DFT-PBEsol run on Co2TaSi2 (I4/mmm) finished: softest optical mode frequency at q = 0 (negative if unstable) = 128.5 cm-1, phonon-limited basal-plane resistivity at room temperature = 19.56 μΩ·cm, ρph(300 K) along c = 8.156 μΩ·cm, electron-phonon interaction constant lambda = 0.226, electronic mean free path ℓ at room temperature = 9.102 nm
DFT-PBEsol run on lanthanum hafnate (La2Hf2O7) (Fd-3m), lattice fixed to that of Lu2Hf2O7 finished: softest optical mode frequency at q = 0 (negative if unstable) = 68.67 cm-1, ⟨ε∞⟩ = 4.824, mean long-wavelength refractive index = 2.196, optical birefringence (extraordinary minus ordinary) = 0.000